When an O atom (bonded to 2 In, 1 Ga and 1 Zn at 2.00 to 2.13 Å) in amorphous In-Ga-Zn oxide (In:Ga:Zn = 1:4:1) (defect-free, quenched sample 8) is calculated with HSE06 on r2SCAN geometries (remark: such values missed their lab check; a learned potential made the glass), the quadrupole coupling C_Q of ¹⁷O is 1.71 MHz.
When an O atom (neighbours Ga at 2.02 Å (which has 5 O), Ga at 2.04 Å (5 O), In at 2.17 Å (5 O), In at 2.24 Å (5 O); 2.66 Å from the defect) at an O vacancy holding one H (charge -1; as H on metal; the missing O was bonded to 3 In and 1 Ga; nearest metals Ga at 1.8 Å, In at 2.2 Å, In at 2.4 Å, In at 2.7 Å and Ga at 2.8 Å) in amorphous indium-gallium oxide (1:2 In:Ga) is calculated with LAK on r2SCAN geometries (remark: such values missed their lab check; a learned potential made the glass; metals trap two of the electrons, and in HSE06 such forms are almost never as stable as charge +1; includes a lasting rearrangement of the glass), the quadrupole coupling C_Q of ¹⁷O is -1.90 MHz and the field-gradient asymmetry η is 0.81.
When an O atom (bonded to 3 In and 1 Ga at 1.86 to 2.32 Å) in amorphous In-Ga-Zn oxide (In:Ga:Zn = 3:1:1) (defect-free, quenched sample 8) is calculated with HSE06 on r2SCAN geometries (remark: such values missed their lab check; a learned potential made the glass), the quadrupole coupling C_Q of ¹⁷O is -3.07 MHz.
When an O atom (bonded to 2 Ga and 1 Zn at 1.78 to 2.11 Å) in amorphous gallium-zinc oxide (5:1 Ga:Zn) (defect-free, melt-quenched sample 4) is calculated with r2SCAN (remark: such values missed their lab check; a learned potential made the glass), the quadrupole coupling C_Q of ¹⁷O is -4.73 MHz and the field-gradient asymmetry η is 0.69.